HSE run on Ba2SrWO6(010) surface in C2/m, 9.0 Å thick finished: average distance from each atom to its closest neighbor = 2.113 Å, film thickness measured between the outermost atomic centers = 8.497 Å, shortest interatomic distance = 1.801 Å
r²SCAN run on BaZnO2(110) surface in Pna2_1, 9.6 Å thick finished: average distance from each atom to its closest neighbor = 2.059 Å, film thickness measured between the outermost atomic centers = 9.248 Å, shortest interatomic distance = 1.869 Å